Computed values

amorphous-phase InGaZnO$_{4}$, In atom (with a share of the trapped electrons; neighbours O at 2.17, 2.22 and 2.23 Å; nearest metal Zn at 2.58 Å; 1.42 Å from the defect) at an O vacancy holding one H (charge -1; as H on metal; the missing O was bonded to 1 In and 3 Zn; nearest metals In at 1.4 Å, Zn at 2.2 Å, Zn at 2.4 Å, Zn at 3.0 Å and In at 3.2 Å) / LAK on r2SCAN geometries (remark: such values missed their lab check, which had only other elements; a learned potential made the glass; metals trap two of the electrons, and in HSE06 such forms are almost never as stable as charge +1; includes a lasting rearrangement of the glass) / ¹¹⁵In C_Q -299 MHz / asymmetry parameter of the nuclear quadrupole interaction 0.42